DFT results

At the DFT-HSE06 level, Hf substituting for Ga near the a-HfO2/a-InGaZnO4 interface (distance to interface 1 = 3.3 Å, in a-InGaZnO4, O coordination number 4) (remark: one site in one model; shallow levels aren't counted) shows a q for E_VBM ≤ EF ≤ E_CBM in a-InGaZnO4 of 1 e.
According to RPBE, Au segregated at the Σ9 (221)[1-10] symmetric tilt grain boundary in bcc Mo (areal solute density 1/0.89 nm⁻²) (remark: only its sign in r2SCAN was checked against measurements) has an effect of solute on work of separation, per solute atom, Rice-Wang (positive = cohesion-enhancing, negative = embrittling), ground-state solute site on either fracture surface of -1.06 eV.
According to RPBE, an ordered alloy with Se on 1 of 16 Ru sites in elemental ruthenium (space group #194) (neutral Ru15Se cell of symmetry Pm, in tension along [0001], other stresses relaxed) (remark: the cell distorts with no load, and only one orientation of that was followed) has a true tensile stress at 11.2% strain of 25.0 GPa and a true tensile stress at 12.5% strain of 24.6 GPa.
At the r2SCAN-D4/SMD//B3LYP-D4 level, the aqueous cleavage of the Ge-O bond of Ge(GeH3)3-OGeH3 (a cluster model of germanium's native oxide) by H2O2 (keeping its O-O bond) (3 additional explicit water molecules, 1 M etchant, direct pathway without adduct formation) (remark: this method missed its lab check; no saddle was found, so a constrained structure stands in for it) shows a Gibbs energy of the transition state relative to the separated reactants (Ge-O forms and Ge-O breaks, 25 °C) of 105.7 kJ/mol.
According to DFT-r2SCAN, diffusion of Cl along the Σ11 (332)[1-10] symmetric tilt GB in fcc Cu (remark: this method missed its lab check) has a relative stability of substitutional Cl (energy above the lowest-energy Cl state there) of 0.00 eV, an energy of the Cl–vacancy complex on Cu sites above the most stable Cl configuration there of 0.16 eV and a Cl interstitial(cy) energy relative to the Cl ground-state configuration there of 0.60 eV.
At the rev-vdW-DF2 level, solid Pb(C12H28NP2Te2)2 (C12H28NP2Te2 has SMILES CC(C)P(=[Te])(N=P([Te-])(C(C)C)C(C)C)C(C)C) (molecular crystal, space group C2/c, Z = 4 in the primitive cell) (remark: this method missed its lab check on differences between like compounds; this functional's sublimation energies depend on the pseudopotentials) shows a sublimation energy excluding zero-point and thermal contributions of 233.5 kJ mol⁻¹, a ΔH_subl at 298 K (est., static energy less 2RT) of 228.6 kJ mol⁻¹, a negative of the intermolecular contribution to the lattice energy (−U_inter) of 263.7 kJ mol⁻¹ and a ΔE_relax (isolated molecule, crystal geometry → optimized geometry) of -30.2 kJ mol⁻¹.
At the transition-state theory on r2SCAN+rVV10 level, the reaction AsH2C(CH3)3(g) → AsHC(CH3)3* + H* (dissociative adsorption; AsHC(CH3)3 goes to the Ga atom and H to the As atom) at two bonded surface atoms (bare Ga and bare As) on clean (111)A surface of GaAs with 2×2 reconstruction (surface supercell of 1.66 nm²) (remark: this method missed its lab check on barriers) shows a log10 of the rate constant in s⁻¹ from the adsorbed state at 400 °C of 4.8, a log10 of the rate constant in s⁻¹ from the adsorbed state at 550 °C of 6.3 and a log10 of the rate constant in s⁻¹ from the adsorbed state at 700 °C of 7.3.
According to r2SCAN+rVV10//rev-vdW-DF2, AlFI* → AlI* + F* on D0₂₃-ZrAl3(110), Al-terminated (remark: this method puts whole depositions too far uphill) has a reaction energy at infinite separation of the adsorbed species of 0.18 eV.
At the HSE06-D3(BJ) on r2SCAN+rVV10 geometries level, a bilayer of GaSe-type GaInS2 (S-Ga-In-S from the bottom) on ZrS2 midway between AbC AbbA and AbC BccB stacking (stacking order: bottom → top, anions: uppercase, in-plane lattices: strained to match) (remark: not checked against measurements) shows a potential step (top vacuum minus bottom vacuum) of -424.4 mV.
At the r2SCAN molecular dynamics level, one impact of a neutral 50 eV Ar atom on α-quartz SiO2(0001) with 9.7 geminal silanols per nm², after 9.7 exchanges per nm² of OH for Cl (incident along the normal, aimed at a point 0.1 Å from the highest Si atom, on a line that passes 1.31 Å from Cl 1.5 Å above the top and 0.10 Å from Si at the top, slab at 0 K) (remark: one trajectory, not a mean) shows a residual kinetic energy of the retained atoms when the run ends at 538 fs of 5.94 eV, a net potential energy gained by the end of the 538 fs simulation of 15.09 eV and an energy lost to the surrounding solid (modeled as damping) by the end of the simulation at 538 fs of 23.05 eV.
At the TASK on r2SCAN geometries level, crystalline germanium (Fd-3m) doped to 1.4×10²¹ cm⁻³ with substitutional vanadium (3.12 atomic percent) (periodic neutral impurities, r2SCAN lattice of the undoped host, spin-orbit coupling neglected, conduction band minimum taken at the L point) (remark: the same calculation in HSE06 missed its lab check) shows an optical band gap widening of the undoped host with the same number of holes in the rigid-band model of 0.974 eV, a rigid-band optical mass of the undoped host at the same hole density of 0.297 m_e and an unscreened plasma frequency ħω_p (rigid-band model of the undoped host, same hole density) of 2.52 eV.
According to ωB97X-D3(BJ), the transition state of the gas-phase ligand exchange Mo(CH2CHCH2)Cp(CO)2 + AlI3 → MoCpI(CO)2 + Al(CH2CHCH2)I2 (singlet pathway, elementary step 1 of 2) has a d(Al–C) for the bond formed by the reaction of 2.00 Å and a MBO of the Al–C bond that forms in the reaction of 0.92.